| compound | symmetry | case | theory | remark | result |
|---|---|---|---|---|---|
| lanthanum nickel oxide La2Ni2O5 | C2/c | Au_Ni (6-fold site), site fraction 1/8 | DFT (r2SCAN) | - | largest on-site spin moment 1.623 Bohr magnetons |
| Ru-Ni-Cu compound RuNiCu2 | R3m | (11-20) surface plane, film 7.7 angstroms in thickness | DFT-PBEsol | - | electron work function 4.5 eV |
| tetragonal SRO | I4/mcm | Pd_Ru, site fraction 1/8 | DFT (r2SCAN) | - | lattice parameter along the a axis 5.495 angstrom; lattice parameter c 8.106 angstrom; average bond length at the dopant site (6 nearest neighbors) 2.088 angstrom; relative change in volume per atom 0.893 % |
| zinc lead sulfide ZnPb3S4 | Pm-3m | - | DFT (r2SCAN) | - | mass density 6.934 g/cc; average nearest-neighbor distance 2.901 angstrom; lattice parameter along the a axis 5.801 angstrom; mean bond length at the Pb site for 6-fold coordination 2.901 angstrom; mean bond length at the Zn site for 6-fold coordination 2.901 angstrom |
| TiCo8 | I4/mmm | (110) surface, 10.5 Å film | PET-OMat-S (machine-learned potential) | - | surface energy γ 2.6 J/m^2 |
| Ru-Rh compound RuRh7 | Fm-3m | Ru_Rh⁰ (next to 12 Rh), Rh-rich limit, 32-atom supercell | DFT (r2SCAN) | - | formation enthalpy -0.2 eV |
| indium gallium nitride InGaN2 | Amm2 | Va_Ga⁰ (site 2 of 2), periodic cell with 32 atoms | DFT (LDA) | - | computed ε(lowest unoccupied) − ε(highest occupied) 0.000 eV |
| aluminum silicide Al8Si | I4/mmm | (101) surface plane, film 3.6 angstroms in thickness | r²SCAN+rVV10 | - | electron work function 4.5 eV |
| Ru-Ir compound RuIr | Pmma | (001) surface plane, film 9.4 angstroms in thickness | r²SCAN+rVV10 | - | electron work function 5.4 eV |
| Ir-Rh-Ni-Al compound IrRh2NiAl4 | R-3m | - | DFT-PBEsol | - | electronic density of states near the Fermi level (within about 0.2 eV) 0.646 states/eV per atom |
| strontium titanium ruthenium oxide Sr3Ti2RuO9 | P-3m1 | Ba_Sr (site 2 of 2), site fraction 1/6 | DFT-PBEsol | - | ΔE_sub 0.2 eV |
| lutetium copper arsenide LuCuAs2 | P4/nmm | Au_Cu, site fraction 1/8 | TM | doubtful: it includes the strain energy of another functional's geometry | ΔE_sub 0.6 eV |
| η-carbide-type Ni2Ti4O | - | Mn_Ni, site fraction 1/8 | DFT (r2SCAN) | - | lattice parameter along the a axis 11.29 angstrom; average bond length at the dopant site (12 nearest neighbors) 2.681 angstrom; relative change in volume per atom 0.110 % |
| diphosphorus triselenide | C2/m | - | rev-vdW-DF2 | - | volume per atom 22 Å³/atom |
| GaIn4As4Sb | Imm2 | - | hybrid DFT (HSE06) | - | computed ε(lowest unoccupied) − ε(highest occupied) 0.179 eV; computed largest E_g near the Fermi energy 0.208 eV |
| Hf-Ru-Zn compound Hf4RuZn3 | P4/mmm | (110) surface plane, film 11.5 angstroms in thickness | HSEsol | - | electron work function 4.5 eV |